First-principles data

We ran r2SCAN+rVV10 on a film of CuPd(110) on rutile-structured MgF₂(101) and found that its interfacial distance is 2.26 Å.

We ran r2SCAN+rVV10 with dielectric-dependent hybrid r2SCAN band edges on a film of cubic GaSb(110) on tetragonal CdZnTe₂(100) [zincblende (110)], lattice match 2 (remark: not checked against measurements) and found that its hole barrier from GaSb into CdZnTe₂ is 0.86 eV and its electron barrier from CdZnTe₂ into GaSb is -0.37 eV.

We ran r2SCAN+rVV10 on cubic HfN(100) grown on hexagonal BN(0001) (remark: this method failed a lab check: work of separation) and found that its work of separation W_sep is 0.54 J m⁻².

We ran r2SCAN with HSE06 band edges on NiSi on ZnSe(110) (remark: this method failed a lab check: a barrier's change between two contacts on one III–V crystal; this method failed a lab check: a barrier's change between two nitrides or other such compounds on Si or Ge) and found that its Schottky barrier Φn is 0.87 eV and its Schottky barrier Φp is 1.42 eV.